Computed values

crystal, case, functional, remark, energy relative to the polar form [meV per 8-atom cell]
"NbOClBr monolayer adopting the NbOI2 structure, bridging Cl and Br alternating, metals dimerized across Cl", "in a form with the metals paired across the other halogen, from a polar start, on its own relaxed lattice", r2SCAN+rVV10, not checked against measurements, 12.61
"an NbOI2-type monolayer of TaOFCl (Cl and F on alternate bridges, with the metals paired across Cl)", "in a form with no polar shift, on its own relaxed lattice", r2SCAN, not checked against measurements; it has no polar well, 0.0